First-principles data

- homogeneous gas-phase silylation step TiBr4 + SiH2Cl2 → Ti(SiHCl2)Br3 + HBr: ωB97X-D3(BJ) Ti-Si distance (new bond in the first product) 2.50 Å, Ti-Si Mayer bond order (new bond in the first product) 0.92, Hirshfeld charge on the Ti in the first product 0.27 e, H-Br distance (new bond in the second product) 1.42 Å, H-Br Mayer bond order (new bond in the second product) 0.99
- gaseous Ti(SiCl3)Cl3: PBE0-D3(BJ) Ti-Si distance (centre to ligand) 2.553 Å, Ti-Cl distance (centre to ligand) 2.160 Å, intrinsic atomic orbital charge on the central Ti 1.06 e, Bader charge on the central Ti 1.83 e